Simulation summary

Calculations on a bromine atom occupying a sulfur lattice site (Br_S) in SnTaS2Se2 (#164) (substitution level 1/8) with GGA-PBEsol (remark: doubtful: it includes the strain energy of another functional's geometry) yield a substitution energy E_sub of 0.11 eV.
With r²SCAN, we obtain for In2Sr3As4 (#12) a V/N of 30.4 A^3/atom.
With optB88-vdW, we obtain for a nanosheet of Ta2Hf3Se10 (#12) (number of layers: 1) (remark: doubtful: it includes the strain energy of another functional's geometry) an E_f of -1.09 eV atom⁻¹.
With r2SCAN+rVV10, we obtain for RhIrHfSc (#216) a near-Fermi-level density of states (DOS, window half-width ≈ 0.4 eV) of 0.593 states/eV per atom.